{"compound": "intermetallic La6CoZn2", "space_group": "P-62m, no. 189", "system": "gallium on the zinc site (Ga(Zn)), 1 in 6", "method": "HSE06", "density of states within about 0.4 eV of the Fermi energy [states/eV per atom]": 0.963}
{"compound": "intermetallic SrIn5", "space_group": "P6/mmm, no. 191", "method": "r²SCAN+rVV10", "remark": "doubtful", "density of states within about 0.4 eV of the Fermi energy [states/eV per atom]": 0.530}
{"compound": "intermetallic Hg4Ag2Pd3", "space_group": "Fmm2, no. 42", "method": "MACE-MPA-0 (machine-learned potential)", "Hill-averaged shear modulus GH [GPa]": 20.02, "VRH Young's modulus [GPa]": 55.55, "highest Γ-point phonon frequency of the simulation cell [1/cm]": 138.9, "energy relative to the composition-weighted average of Hg4Ag5 and Hg4Pd5 in their I4/mmm forms [meV per atom]": -11.41, "ν_VRH": 0.388, "isotropic aggregate VP [km s⁻¹]": 2.877}
{"compound": "Zr2O", "space_group": "Pnnm", "system": "(001) surface, 9.6 Å film", "method": "HSE06", "remark": "doubtful: it includes the strain energy of another functional's geometry", "specific surface energy [J/m²]": 1.87}
{"compound": "intermetallic MgTaIr2", "space_group": "P4/mmm, no. 123", "system": "neutral tantalum-on-magnesium antisite defect (Ta(Mg)), 32-atom cell", "method": "r2SCAN", "mean outward relaxation of the nearest neighbours around the defect [angstrom]": -0.030, "largest atomic shift in the host crystal [angstrom]": 0.077}
{"compound": "InCuHfSe3", "space_group": "Cmcm", "method": "r2SCAN", "a-axis length [angstrom]": 3.827, "b lattice parameter [angstrom]": 14.46, "lattice parameter c [angstrom]": 10.12}
{"compound": "intermetallic VCr5", "space_group": "Cmmm, no. 65", "system": "neutral chromium vacancy (Vac(Cr)) (next to 4 Cr and 4 V), 24-atom cell", "method": "PBEsol", "density of states within about 0.4 eV of the Fermi energy [states/eV per atom]": 0.741}
{"compound": "magnesium silver indium sulfide (Mg2AgInS4)", "space_group": "Cm, no. 8", "system": "(010) surface, 4.1 Å film", "method": "PET-OMat-S (machine-learned potential)", "specific surface energy [J/m²]": 0.35}
{"compound": "ordered MgS0.5Se0.5", "space_group": "Pmmn, no. 59", "method": "PET-OMAD-S (machine-learned potential)", "cell volume per atom [A^3/atom]": 18.8}
{"compound": "intermetallic LaNi2In", "space_group": "R-3m, no. 166", "system": "(11-20) surface, 4.4 Å film", "method": "r2SCAN", "average distance from each atom to its closest neighbor [angstrom]": 2.536, "height difference between the highest and lowest nuclei in the film [angstrom]": 2.785, "shortest interatomic distance [angstrom]": 2.436}
{"compound": "ZrAu2Ga", "space_group": "Fm-3m", "system": "(110) surface, 7.0 Å film", "method": "r²SCAN+rVV10+SOC", "remark": "doubtful", "density of states within about 0.2 eV of the Fermi energy [states/eV per atom]": 0.622}
{"compound": "4H-Ag", "space_group": "P63/mmc", "system": "(10-11) surface, 11.4 Å film", "method": "r2SCAN", "specific surface energy [J/m²]": 1.00, "observed": "Ag (Fm-3m): mean surface energy 1.14 J/m² (crystal-vapour)"}